Calculated properties

Crystal & Functional & Remark & Electronic dielectric constant & ε(0) \\
\hline
hafnium silicon lanthanum titanium oxide glass (Si/(Hf+Si+La+Ti) = 0.24, La/(Hf+Si+La+Ti) = 0.11, Ti/(Hf+Si+La+Ti) = 0.11) & r2SCAN+rVV10 & a learned potential made the glass & 3.82 & 15.5 \\
amorphous Sb25Ge10Se55S10 & r2SCAN+rVV10 & a learned potential made the glass & 8.62 & 19.1 \\
B₀.₅N₀.₅:H glass (8 at.% H, mass density 2.975 g cm⁻³) & r2SCAN+rVV10 & a learned potential made the glass; the glass is under strong stress & 4.74 & 8.41 \\
titanium niobium tantalum bismuth oxide glass (Nb/(Ti+Nb+Ta+Bi) = 0.26, Ta/(Ti+Nb+Ta+Bi) = 0.24, Bi/(Ti+Nb+Ta+Bi) = 0.2) & r2SCAN+rVV10 & a learned potential made the glass & 4.91 & 28.3 \\
aluminum hafnium scandium tantalum oxide glass (Hf/(Al+Hf+Sc+Ta) = 0.32, Sc/(Al+Hf+Sc+Ta) = 0.16, Ta/(Al+Hf+Sc+Ta) = 0.14) & r2SCAN+rVV10 & a learned potential made the glass & 3.86 & 15.7 \\
amorphous Hf62Al27La11 oxide & r2SCAN+rVV10 & a learned potential made the glass & 3.99 & 17.1 \\
amorphous Si28Sr26Al23Zr23 oxide & r2SCAN+rVV10 & a learned potential made the glass & 3.03 & 10.7 \\
amorphous Si95Zr5 oxide & r2SCAN+rVV10 & a learned potential made the glass & 2.25 & 4.23 \\